Simulation summary

At the HSE06 level, Sc-site Ru (RuSc) in cubic Sc2O3 (Wyckoff 8a site, 6-fold coordinated by O, mean neighbour distance 2.12 Å) shows a r_min(Ru–O), charge state q = +2 of 1.96 angstrom, a Ru off-site displacement, q = +2 of 0.00 angstrom, a r_min(Ru–O), charge state q = +1 of 2.01 angstrom, a Ru off-site displacement, q = +1 of 0.00 angstrom, a r_min(Ru–O), charge state q = 0 of 2.06 angstrom and a Ru off-site displacement, q = 0 of 0.00 angstrom.